First-principles data

We ran rev-vdW-DF2 on Ge2As2Te5 (space group P-3m1) (-1% uniaxial strain along [11-20]) and found that its total energy per atom referenced to zero strain is 0.657 meV/atom and its longitudinal stress in uniaxial tension (+) or compression (−) is -0.772 GPa. We ran B3LYP on the cobalt zinc telluride CoZnTe2 (space group P-4m2, No. 115) (+3% biaxial (001) strain at constant perpendicular cell length) and found that its total magnetic moment per atom is 0.00 μB/atom.